{"formula": "AuAg2PSe4", "sg": "I-4", "xc": "r2SCAN+rVV10", "field gradient Vzz (P) [×10²¹ V/m²]": 0.165, "field gradient's asymmetry (P)": 0.00, "field gradient Vzz (Se) [×10²¹ V/m²]": 41.9, "field gradient's asymmetry (Se)": 0.19}
{"formula": "LuFrF4", "sg": "C2/c", "xc": "r2SCAN meta-GGA", "energy of formation [eV/atom]": -3.8}
{"formula": "AlSrF6", "sg": "R-3m", "xc": "HSE06 hybrid DFT", "sizes of the largest moments within atomic spheres (F) [μB]": 0.16}
{"formula": "ScTaB3", "sg": "Cmcm", "xc": "r2SCAN meta-GGA", "field gradient Vzz (Sc) [×10²¹ V/m²]": 1.21, "field gradient's asymmetry (Sc)": 0.07, "quadrupole coupling size (Sc) [MHz]": 6.43, "highest NQR line (Sc) [MHz]": 1.38, "field gradient Vzz (Ta) [×10²¹ V/m²]": 14.8, "field gradient's asymmetry (Ta)": 0.17}